Simulation summary

Within r²SCAN+rVV10, a C atom (in a molecule with no bond to the surface; bonded to H, 2 C and Ru; C-C 1.43 to 1.51 Å, C-Ru 2.24 Å; one of 2 alike) of intact adsorbed tricarbonyl(1,3-cyclohexadiene)ruthenium on Al<sub>2</sub>O<sub>3</sub> (amorphous, 7.2 surface OH per nm²) (surface concentration Γ = 0.90 nm⁻²) (remark: one small patch, and a learned potential made the glass; the surface is metastable, as it has a lower form) is found to have an internuclear distance of the carbon-hydrogen bond of 1.09 Å and a height above the topmost non-hydrogen atom of the adsorbate-free surface of 2.8 Å.